DFT results

[MACE-MPA-0 (machine-learned potential)] YbHgSn (P63mc), +2% biaxial strain in the (0001) plane, other dimensions held: energy difference ΔE with respect to the unstrained lattice = 9.125 meV atom⁻¹, mean in-plane stress σ∥ (positive = tensile) = 2.629 GPa
[PET-OMat-S (machine-learned potential)] Sn2GePb5 (Pm, #6), +4.5% biaxial strain in the (001) plane: energy difference ΔE with respect to the unstrained lattice = 25.59 meV atom⁻¹, mean in-plane stress σ∥ (positive = tensile) = 2.242 GPa
[r²SCAN] ScAlN2 (P-4m2), +2% biaxial strain in the (001) plane: energy difference ΔE with respect to the unstrained lattice = 5.377 meV atom⁻¹, mean in-plane stress σ∥ (positive = tensile) = 3.400 GPa
[PET-MAD-S 1.6 (machine-learned potential)] CuAg2Pt3 (P-3m1, #164), +2% uniaxial strain along [11-20], other dimensions held: energy difference ΔE with respect to the unstrained lattice = 5.198 meV atom⁻¹, stress along the uniaxial loading direction (positive for tension) = 5.271 GPa
[LDA] Rb4SeTe (R-3m, #166), -3.6% biaxial strain in the (11-20) plane, other dimensions held: energy difference ΔE with respect to the unstrained lattice = 14.98 meV atom⁻¹, mean in-plane stress σ∥ (positive = tensile) = -1.665 GPa
[LDA] BiScS2 (C2/c, #15), -2.4% uniaxial strain along [010] (remark: doubtful): energy difference ΔE with respect to the unstrained lattice = 3.122 meV atom⁻¹
[r²SCAN] HfO2 (P42/nmc), +1.5% uniaxial strain along [001]: energy difference ΔE with respect to the unstrained lattice = 2.109 meV atom⁻¹, stress along the uniaxial loading direction (positive for tension) = 4.380 GPa
[optB86b-vdW] TeSe2 (C2, #5), +1.6% uniaxial strain along [010] (remark: doubtful: it relaxed to a cell whose proportions differ from the given one's by over 8%): energy difference ΔE with respect to the unstrained lattice = 0.494 meV atom⁻¹, stress along the uniaxial loading direction (positive for tension) = 0.397 GPa
[PET-OMAD-S (machine-learned potential)] Al3In4P6Sb (Cm, #8), +4.5% shear strain between [001] and [010]: energy difference ΔE with respect to the unstrained lattice = 5.841 meV atom⁻¹, shear stress τ = 1.726 GPa
[r²SCAN] Sn2CN4 (Aea2, #41), +2.4% uniaxial strain along [001]: energy difference ΔE with respect to the unstrained lattice = 2.982 meV atom⁻¹, stress along the uniaxial loading direction (positive for tension) = 2.120 GPa
[PET-OMAD-S (machine-learned potential)] SnAg2BeTe4 (I-42m, #121), +1.5% shear strain between [100] and [001]: energy difference ΔE with respect to the unstrained lattice = 0.438 meV atom⁻¹, shear stress τ = 0.311 GPa
[r²SCAN] Ag3PO4 (silver orthophosphate) (P-3m1, #164), +1% uniaxial strain along [11-20]: energy difference ΔE with respect to the unstrained lattice = 0.290 meV atom⁻¹, stress along the uniaxial loading direction (positive for tension) = 0.675 GPa